Simulation summary

## gaseous Fe(dmbd)(CO)3, name: tricarbonyl(2,3-dimethylbutadiene)iron
ωB97M-V//ωB97X-D3(BJ) results
Fe 3d character of the excess-electron orbital in the rearranged anion: 62 %
C 2p character of the excess-electron orbital in the rearranged anion: 17 %
C 2s character of the excess-electron orbital in the rearranged anion: 9 %
O 2p character of the excess-electron orbital in the rearranged anion: 5 %
residual weight of the rearranged anion's excess-electron orbital after projection onto the occupied free-atom shells: 5 %
root-mean-square radius of the orbital occupied by the excess electron in the rearranged anion: 1.5 angstrom